| compound | symmetry | system | theory | effective mass of electrons [m_0] |
|---|---|---|---|---|
| tetragonal KAlF4 | I-4m2 | - | GGA-PBEsol | 0.58 |
| monoclinic Mg5Zn2O7 | C2/m | - | GGA-PBE | 0.31 |
| GeSnO4 | P-3m1 | at 2 GPa | GGA-PBE | 0.28 |
| tetragonal Sr3Ti2SnO9 | P4/mmm | - | GGA-PBE | 0.65 |